Si₅Sn (space group P1), As-for-Si substitution (site 8 of 10), site fraction 1/30 | HSE06 hybrid DFT | computed energy gap between occupied and unoccupied states: 0.000 eV